Calculated properties

With TASK on r2SCAN geometries, we obtain for bulk InAs (F-43m) in which 3.12% of the arsenic sites are occupied by tin (impurity density 5.6×10²⁰ cm⁻³) (neutral dopants in a periodic supercell, lattice constants fixed at the undoped r2SCAN+rVV10 values, without SOC) (remark: the same calculation in HSE06 missed its lab check; the mass is rough, as the band is strongly mixed) an optical effective mass of the valence-band holes of 0.459 m0 and a Drude plasma frequency of 1.29 eV.
Calculations on γ-InSe (R3m) with P on 3.12% of the Se sites (5.3×10²⁰ cm⁻³) (bulk layered crystal, periodic array of neutral dopants, site beside 3 In (in its layer's lower half, along z), at the undoped r2SCAN+rVV10 lattice, site symmetry 3m, no spin-orbit coupling) with HSE06 on r2SCAN+rVV10 geometries (remark: this method missed its lab check; another form is close in energy, and other methods may prefer it; the mass is rough, as the band is strongly mixed) yield an optical effective mass of the valence-band holes of 0.522 m0 and a Drude plasma frequency of 1.18 eV.
With TASK on r2SCAN geometries, we obtain for GaAlAs2 (P-4m2) with Mg on 6.25% of the Al sites (6.8×10²⁰ cm⁻³) (ordered alloy, periodic array of neutral dopants, at the undoped r2SCAN lattice, no spin-orbit coupling) (remark: the same calculation in HSE06 missed its lab check) an optical effective mass of the valence-band holes of 0.501 m0 and a Drude plasma frequency of 1.37 eV.
Calculations on InAlP2 (P-4m2) with Cd on 3.12% of the In sites (3.4×10²⁰ cm⁻³) (ordered alloy, periodic array of neutral dopants, at the undoped r2SCAN lattice, no spin-orbit coupling) with r²SCAN (remark: the same calculation in HSE06 missed its lab check; the mass is rough, as the band is strongly mixed) yield an optical effective mass of the valence-band holes of 0.620 m0 and a Drude plasma frequency of 0.870 eV.
With HSE06 on r2SCAN geometries, we obtain for GaP:Zn (F-43m, [Zn] = 1.5×10²¹ cm⁻³, 6.25% of the Ga sublattice) (periodically doped with neutral impurities, r2SCAN cell parameters from before doping, excluding SOC) (remark: this method missed its lab check) an optical effective mass of the valence-band holes of 0.476 m0 and a Drude plasma frequency of 2.11 eV.
With r²SCAN, we obtain for diamond (Fd-3m) with B on 0.781% of the C sites (1.4×10²¹ cm⁻³) (periodic array of neutral dopants, at the undoped r2SCAN lattice, no spin-orbit coupling) (remark: the same calculation in HSE06 missed its lab check) an optical effective mass of the valence-band holes of 0.514 m0 and a Drude plasma frequency of 1.93 eV.
Calculations on 2H-phase MoTe2 (P63/mmc) with 2% Nb-for-Mo substitution (dopant concentration 2.6×10²⁰ cm⁻³) (layered bulk, periodic dopants (q = 0), undoped r2SCAN+rVV10 cell, w/o SOC) with LAK on r2SCAN+rVV10 geometries (remark: the same calculation in HSE06 missed its lab check; the sampled k-points may miss some valleys) yield an optical effective mass of the valence-band holes of 1.19 m0 and a Drude plasma frequency of 0.549 eV.
With TASK on r2SCAN geometries, we obtain for bulk BP (F-43m) in which 1.56% of the phosphorus sites are occupied by carbon (impurity density 6.7×10²⁰ cm⁻³) (periodically doped with neutral impurities, r2SCAN cell parameters from before doping, excluding SOC) (remark: the same calculation in HSE06 missed its lab check) an optical effective mass of the valence-band holes of 0.356 m0 and a Drude plasma frequency of 1.61 eV.
With LAK on r2SCAN+rVV10 geometries, we obtain for γ-InSe (R3m) with 2 at.% of the Se sublattice occupied by As (3.4×10^20 cm^-3) (3D bulk layered phase, charge-neutral ordered dopants, site bonded to 3 In, lower half of its layer along z, undoped r2SCAN+rVV10 cell, 3m dopant site, no spin-orbit) (remark: the same calculation in HSE06 missed its lab check; another form is close in energy, and other methods may prefer it; the mass is rough, as the band is strongly mixed) an optical effective mass of the valence-band holes of 0.520 m0 and a Drude plasma frequency of 0.949 eV.
Calculations on 2H-phase MoS2 (P63/mmc) with 2.08% N-for-S substitution (dopant concentration 7.7×10²⁰ cm⁻³) (layered bulk, periodic dopants (q = 0), undoped r2SCAN+rVV10 cell, w/o SOC) with r2SCAN on r2SCAN+rVV10 geometries (remark: the same calculation in HSE06 missed its lab check; the mass is rough, as the band is strongly mixed) yield an optical effective mass of the valence-band holes of 0.999 m0 and a Drude plasma frequency of 1.03 eV.
Calculations on heavily Tl-doped Si3Ge (P-4m2) with 2.08% substitution on the Si sublattice (7.5×10²⁰ cm⁻³) (ordered-alloy crystal, periodically repeated neutral dopant, C2v site next to 2 Si and 2 Ge, fixed undoped r2SCAN cell, no spin–orbit coupling) with r²SCAN (remark: the same calculation in HSE06 missed its lab check; another form is close in energy, and other methods may prefer it; the mass is rough, as the band is strongly mixed) yield an optical effective mass of the valence-band holes of 0.366 m0 and a Drude plasma frequency of 1.69 eV.